Computed values

1. C-doped InN (P63mc, 2.78% of In sites substituted, 8.9×10²⁰ cm⁻³), periodic array of neutral dopants, at the undoped r2SCAN lattice, lowest competing form, site symmetry 3m: r2SCAN meta-GGA (remark: not checked against measurements) energy relative to the preferred form with site symmetry m 0.51 eV, average bond length around C 1.930 angstrom, d$_{min}$(C–NN) 1.419 angstrom, largest distance from C to a nearest neighbor 3.465 angstrom, distance of C from the ideal lattice position 0.61 angstrom
2. V-substituted 4H-SiC (P63mc, 2.78% of C atoms replaced, dopant density 1.3×10²¹ cm⁻³), periodic array of neutral dopants, site beside 4 Si (hexagonal), at the undoped r2SCAN lattice, third-lowest competing form, site symmetry 3m: r2SCAN meta-GGA (remark: not checked against measurements) energy relative to the preferred form with site symmetry m 1.55 eV, average bond length around V 2.286 angstrom, d$_{min}$(V–NN) 2.180 angstrom, largest distance from V to a nearest neighbor 2.321 angstrom, distance of V from the ideal lattice position 0.75 angstrom, supercell magnetic moment per dopant atom 1 Bohr magnetons